Simulation summary

Compound	System	Functional	Remark	Bader charge of the Ga atom [e]	Total Bader charge of the ligands [e]	Outward displacement of the Ga atom [Å]	Length of the Ga atom's shortest bond to the surface [Å]	Number of the Ga atom's remaining bonds to the surface
GaN(0001) at θ(F) = 0.75 ML with respect to top-layer Ga	top Ga atom (originally bonded to 3 N and 3 F) carrying 3 OCH3 (the surface has 3 F fewer), in-plane supercell area: 1.40 nm2	r2SCAN+rVV10	a state may be metastable; the polar slab has an unscreened field	1.82	-1.87	0.01	1.98	3
fivefold-coordinated site on GaF3(01-12)	top Ga atom (originally bonded to 5 F) carrying 2 C2H5 (the surface has 2 F fewer), in-plane supercell area: 2.01 nm2	r2SCAN+rVV10	a state may be metastable	1.52	-0.62	2.42	1.96	2
bare β-Ga2O3(010)	top Ga atom (originally bonded to 3 O) carrying 3 Cl and 2 NMe3 (the surface has 3 H on its O atoms), 1.37 nm² cell	r2SCAN+rVV10	a state may be metastable; the surface is metastable, as it has a lower form	1.75	-1.58	2.67	1.92	1